DFT results

Compound  System  Method  Remark  ⁷¹Ga NMR quadrupolar coupling parameter C_Q [MHz]
amorphous InGaZnO4 quenched at 270 K/ps  Ga atom (bonded to 4 O; 2.50 Å from the defect) at interstitial H (charge -1; as H on metal; nearest metals Ga at 1.7 Å, Ga at 1.8 Å, Ga at 2.5 Å, In at 2.8 Å and Ga at 3.2 Å)  HSE06 on r2SCAN geometries  such values missed their lab check; a learned potential made the glass; usually not the lowest form at this charge; includes a lasting rearrangement of the glass  20.0